First-principles data

We ran r2SCAN meta-GGA on Rh4 Ta1 Zn3 [#123] and found that its Drude plasma frequency is 3.63 eV, its rms Fermi velocity ⟨v_F²⟩^(1/2) is 5.74 ×10⁵ m/s, its product of electrical resistivity ρ and carrier mean free path λ is 24.3 ×10⁻¹⁶ Ω m², its ħω_p,min is 3.43 eV, its largest principal value of ω_p is 4.00 eV and its ρ × λ (best axis) is 20.0 ×10⁻¹⁶ Ω m².